TaNbC$_{2}$ in P-6, #174
functional: PET-OMAD-S (machine-learned potential)
lowest q = 0 optical phonon frequency ν$_{opt}$ (minus sign if imaginary): 109.7 cm^-1

InAlO$_{3}$ in C2/m, #12
functional: SevenNet-0 (machine-learned potential)
lowest q = 0 optical phonon frequency ν$_{opt}$ (minus sign if imaginary): -78.21 cm^-1

FeCo3Pt2 in P3m1
functional: EAM (force field)
lowest q = 0 optical phonon frequency ν$_{opt}$ (minus sign if imaginary): 23.50 cm^-1

SiMoO$_{5}$ in Amm2, #38
functional: DFT-PBEsol
lowest q = 0 optical phonon frequency ν$_{opt}$ (minus sign if imaginary): 114.7 cm^-1

2H-WSe2 in P63/mmc
functional: MACE-MPA-0+D3(BJ) (machine-learned potential)
lowest q = 0 optical phonon frequency ν$_{opt}$ (minus sign if imaginary): 22.48 cm^-1

β-magnesium silicide
functional: PET-OMAD-S (machine-learned potential)
lowest q = 0 optical phonon frequency ν$_{opt}$ (minus sign if imaginary): 256.0 cm^-1

Sb$_{2}$AlP$_{2}$As in P3m1, #156
functional: MACE-MPA-0+D3(BJ) (machine-learned potential)
remark: doubtful: it relaxed to a cell whose proportions differ from the given one's by over 8%
lowest q = 0 optical phonon frequency ν$_{opt}$ (minus sign if imaginary): -26.96 cm^-1

Al$_{6}$NP$_{5}$ in C222, #21
functional: GFN1-xTB (tight binding)
lowest q = 0 optical phonon frequency ν$_{opt}$ (minus sign if imaginary): 108.6 cm^-1

beta-lithium phosphate, -0.75% equibiaxial strain in (100)
functional: DFT-PBE
lowest q = 0 optical phonon frequency ν$_{opt}$ (minus sign if imaginary): 160.6 cm^-1
average ε$_{∞}$: 2.534
static refractive index n(0) averaged over directions: 1.592
experimental value: unstrained Li3PO4 (lithiophosphate, Pmn21): refractive index = 1.557 (at 589 nm, middle principal value)

LaLuAl$_{2}$O$_{6}$ in I-42m, #121, external pressure of 3 GPa
functional: DFT-PBE
lowest q = 0 optical phonon frequency ν$_{opt}$ (minus sign if imaginary): -149.8 cm^-1

NiAs-type MnSe in P63/mmc, +1% biaxial strain in the (0001) plane
functional: SevenNet-l3i5 (machine-learned potential)
lowest q = 0 optical phonon frequency ν$_{opt}$ (minus sign if imaginary): 124.0 cm^-1

rhenium trioxide in P6$_{3}$22, #182, +1.5% equibiaxial strain in (0001)
functional: MACE-MPA-0 (machine-learned potential)
lowest q = 0 optical phonon frequency ν$_{opt}$ (minus sign if imaginary): 174.0 cm^-1